DFT results

Li/Ta co-substituted wurtzite AlN with cation-site fractions of 12.5% Li and 12.5% Ta, stress-free, one quasi-random Al36Li6Ta6N48 cell, lowest unconstrained path found for polarization reversal in 48 formula units
functional: HSE06 on r²SCAN+rVV10 geometries
remark: not checked against measurements
barrier height for polarization switching: 11.2 meV per formula unit

polar Pca2₁ HfO$_{2}$ containing La on 6.25% of cation sites together with compensating O-site vacancies on 1.56% of O sites, (001) film at +1% biaxial strain, one quasi-random Hf30La2O63 cell, uniform polarization reversal with oxygen crossing the cation planes, through Pbcm
functional: HSE06 on r²SCAN+rVV10 geometries
remark: not checked against measurements
barrier height for polarization switching: 186.5 meV per formula unit

Sr/Si co-substituted wurtzite AlN with cation-site fractions of 12.5% Sr and 12.5% Si, stress-free, one quasi-random Al36Sr6Si6N48 cell, uniform polarization reversal through the layered hexagonal structure
functional: LDA
remark: not checked against measurements
barrier height for polarization switching: 296.8 meV per formula unit
reaction energy of polarization switching, E$_{final}$ − E$_{initial}$, without dopant rearrangement: -12.0 meV per formula unit
half of the polarisation reversal 2P_s along the c-axis: 129.4 μC cm⁻²

Mg/Zr co-substituted wurtzite AlN with cation-site fractions of 16.7% Mg and 16.7% Zr, (0001) film at -1% biaxial strain, one quasi-random Al32Mg8Zr8N48 cell, lowest unconstrained path found for polarization reversal in 48 formula units
functional: LDA
remark: not checked against measurements
barrier height for polarization switching: 66.8 meV per formula unit

polar orthorhombic (Pca21) HfO2 with Ce on 12.5% of the cation sites, (001) film at 0% biaxial strain, one quasi-random Hf28Ce4O64 cell, uniform polarization reversal with the polar and spacer layers swapping roles
functional: PBEsol
remark: not checked against measurements
barrier height for polarization switching: 55.6 meV per formula unit
reaction energy of polarization switching, E$_{final}$ − E$_{initial}$, without dopant rearrangement: 5.7 meV per formula unit
half of the polarisation reversal 2P_s along the c-axis: 48.6 μC cm⁻²

polar Pca2₁ phase of ZrO$_{2}$ with 6.25 cat.% Y and Cl on 3.12% of anion sites, stress-free, one quasi-random Zr30Y2O62Cl2 cell, uniform polarization reversal with oxygen crossing the cation planes, through Pbcm
functional: LDA
remark: not checked against measurements
barrier height for polarization switching: 108.3 meV per formula unit
reaction energy of polarization switching, E$_{final}$ − E$_{initial}$, without dopant rearrangement: 1.4 meV per formula unit
half of the polarisation reversal 2P_s along the c-axis: 61.8 μC cm⁻²

polar orthorhombic (Pca21) HfO2 with Ba on 3.12% of the cation sites and Nb on 6.25% of the cation sites, stress-free, one quasi-random Hf29Nb2BaO64 cell, lowest unconstrained path found for polarization reversal in 32 formula units
functional: r²SCAN+rVV10
remark: not checked against measurements; the saddle is unconfirmed
barrier height for polarization switching: 55.3 meV per formula unit

Sc/V co-substituted Pca2₁ Hf$_{0.5}$Zr$_{0.5}$O$_{2}$ (Sc on 9.38% of cation sites, V on 9.38% of cation sites), stress-free, one quasi-random Hf13Zr13Sc3V3O64 cell, lowest unconstrained path found for polarization reversal in 32 formula units
functional: PBEsol
remark: not checked against measurements
barrier height for polarization switching: 15.4 meV per formula unit

As-doped wurtzite GaN (4.17% anion substitution), stress-free, Ga48N46As2 cell, uniform polarization reversal through the layered hexagonal structure
functional: r2SCAN
remark: not checked against measurements
barrier height for polarization switching: 518.1 meV per formula unit
reaction energy of polarization switching, E$_{final}$ − E$_{initial}$, without dopant rearrangement: 0.0 meV per formula unit
half of the polarisation reversal 2P_s along the c-axis: 130.2 μC cm⁻²

Mg/Zr co-substituted wurtzite AlN with cation-site fractions of 8.33% Mg and 8.33% Zr, (0001) film at -1% biaxial strain, one quasi-random Al40Mg4Zr4N48 cell, lowest unconstrained path found for polarization reversal in 48 formula units
functional: r2SCAN
remark: not checked against measurements
barrier height for polarization switching: 79.9 meV per formula unit

polar Pca2₁ HfO$_{2}$ containing Be on 3.12% of cation sites together with compensating O-site vacancies on 1.56% of O sites, (001) film at 0% biaxial strain, one quasi-random Hf31BeO63 cell, uniform polarization reversal through the tetragonal structure
functional: r²SCAN+rVV10
remark: not checked against measurements; the tetragonal structure is distorted
barrier height for polarization switching: 53.8 meV per formula unit
reaction energy of polarization switching, E$_{final}$ − E$_{initial}$, without dopant rearrangement: 5.9 meV per formula unit
half of the polarisation reversal 2P_s along the c-axis: 50.2 μC cm⁻²

Ca/Ti co-substituted wurtzite AlN with cation-site fractions of 16.7% Ca and 16.7% Ti, (0001) film at +2% biaxial strain, one quasi-random Al32Ca8Ti8N48 cell, uniform polarization reversal through the layered hexagonal structure
functional: r2SCAN
remark: not checked against measurements
barrier height for polarization switching: 224.0 meV per formula unit
reaction energy of polarization switching, E$_{final}$ − E$_{initial}$, without dopant rearrangement: -4.3 meV per formula unit
half of the polarisation reversal 2P_s along the c-axis: 108.9 μC cm⁻²

Pca2₁ HfO$_{2}$ with 12.5% Ti on the cation sites, (001) film at 0% biaxial strain, one quasi-random Hf28Ti4O64 cell, uniform polarization reversal through the tetragonal structure
functional: r²SCAN+rVV10
remark: not checked against measurements
barrier height for polarization switching: 63.3 meV per formula unit
reaction energy of polarization switching, E$_{final}$ − E$_{initial}$, without dopant rearrangement: 2.5 meV per formula unit
half of the polarisation reversal 2P_s along the c-axis: 54.4 μC cm⁻²

polar orthorhombic (Pca21) Hf0.5Zr0.5O2 with Gd on 12.5% of the cation sites and compensating vacancies on 3.12% of the O sites, (001) film at 0% biaxial strain, one quasi-random Hf14Zr14Gd4O62 cell, lowest unconstrained path found for polarization reversal in 32 formula units
functional: PBEsol
remark: not checked against measurements
barrier height for polarization switching: 62.2 meV per formula unit

polar Pca2₁ HfO$_{2}$ containing Gd on 6.25% of cation sites together with compensating O-site vacancies on 1.56% of O sites, (001) film at +1% biaxial strain, one quasi-random Hf30Gd2O63 cell, uniform polarization reversal with oxygen crossing the cation planes, through Pbcm
functional: r²SCAN+rVV10
remark: not checked against measurements
barrier height for polarization switching: 163.3 meV per formula unit
reaction energy of polarization switching, E$_{final}$ − E$_{initial}$, without dopant rearrangement: 4.2 meV per formula unit
half of the polarisation reversal 2P_s along the c-axis: 67.9 μC cm⁻²

polar orthorhombic (Pca21) Hf0.5Zr0.5O2 with Ba on 3.12% of the cation sites and compensating vacancies on 1.56% of the O sites, (111) film at +2% biaxial strain, one quasi-random Zr16Hf15BaO63 cell, uniform polarization reversal with the polar and spacer layers swapping roles
functional: r2SCAN
remark: not checked against measurements; another path to the same state is lower
barrier height for polarization switching: 47.5 meV per formula unit

polar Pca2₁ HfO$_{2}$ containing Ag on 6.25% of cation sites together with compensating O-site vacancies on 4.69% of O sites, stress-free, one quasi-random Hf30Ag2O61 cell, uniform polarization reversal through the tetragonal structure
functional: HSE06 on r²SCAN+rVV10 geometries
remark: not checked against measurements; the tetragonal structure is no minimum here, so the path may pass by others
barrier height for polarization switching: 26.7 meV per formula unit

polar orthorhombic (Pca21) ZrO2 with Al on 6.25% of the cation sites and W on 3.12% of the cation sites, stress-free, one quasi-random Zr29Al2WO64 cell, uniform polarization reversal through the tetragonal structure
functional: HSE06 on r²SCAN+rVV10 geometries
remark: not checked against measurements; the tetragonal structure is distorted
barrier height for polarization switching: 24.7 meV per formula unit

polar orthorhombic (Pca21) Hf0.5Zr0.5O2 with Lu on 6.25% of the cation sites and compensating vacancies on 1.56% of the O sites, (111) film at -2% biaxial strain, one quasi-random Hf15Zr15Lu2O63 cell, uniform polarization reversal with the polar and spacer layers swapping roles
functional: LDA
remark: not checked against measurements
barrier height for polarization switching: 42.0 meV per formula unit
reaction energy of polarization switching, E$_{final}$ − E$_{initial}$, without dopant rearrangement: 19.0 meV per formula unit
half of the polarisation reversal 2P_s along the c-axis: 55.9 μC cm⁻²

polar orthorhombic (Pca21) HfO2 with Y on 6.25% of the cation sites and compensating vacancies on 1.56% of the O sites, (111) film at -2% biaxial strain, one quasi-random Hf30Y2O63 cell, uniform polarization reversal with oxygen crossing the cation planes, through Pbcm
functional: r2SCAN
remark: not checked against measurements
barrier height for polarization switching: 163.5 meV per formula unit
reaction energy of polarization switching, E$_{final}$ − E$_{initial}$, without dopant rearrangement: 9.0 meV per formula unit
half of the polarisation reversal 2P_s along the c-axis: 67.4 μC cm⁻²

Zn/Zr co-substituted wurtzite AlN with cation-site fractions of 16.7% Zn and 16.7% Zr, (0001) film at +3% biaxial strain, one quasi-random Al32Zn8Zr8N48 cell, uniform polarization reversal through the layered hexagonal structure
functional: r2SCAN
remark: not checked against measurements
barrier height for polarization switching: 158.7 meV per formula unit
reaction energy of polarization switching, E$_{final}$ − E$_{initial}$, without dopant rearrangement: -6.6 meV per formula unit
half of the polarisation reversal 2P_s along the c-axis: 102.2 μC cm⁻²

Zn/Ti co-substituted wurtzite Al$_{0.67}$Sc$_{0.33}$N with cation-site fractions of 2.08% Zn and 2.08% Ti, stress-free, one quasi-random Al30Sc16TiZnN48 cell, uniform polarization reversal through the layered hexagonal structure
functional: r2SCAN
remark: not checked against measurements
barrier height for polarization switching: 80.4 meV per formula unit
reaction energy of polarization switching, E$_{final}$ − E$_{initial}$, without dopant rearrangement: 7.4 meV per formula unit
half of the polarisation reversal 2P_s along the c-axis: 109.9 μC cm⁻²

Pca2₁ ZrO$_{2}$ with 12.5% Ti on the cation sites, (111) film at -2% biaxial strain, one quasi-random Zr28Ti4O64 cell, lowest unconstrained path found for polarization reversal in 32 formula units
functional: r2SCAN
remark: not checked against measurements
barrier height for polarization switching: 19.9 meV per formula unit

polar orthorhombic (Pca21) Hf0.5Zr0.5O2 with Sr on 3.12% of the cation sites and compensating vacancies on 1.56% of the O sites, (001) film at +2% biaxial strain, one quasi-random Zr16Hf15SrO63 cell, uniform polarization reversal with the polar and spacer layers swapping roles
functional: HSE06 on r²SCAN+rVV10 geometries
remark: not checked against measurements; the path passes a structure below both polar states; may be too low, as this method's own top may lie elsewhere
barrier height for polarization switching: 10.3 meV per formula unit